| Crystal | Symmetry | Method | Calculated minimum vertical gap between the valence and conduction bands [eV] |
|---|---|---|---|
| NaBrO₃ | P2₁3 | HSEsol | 6.49 |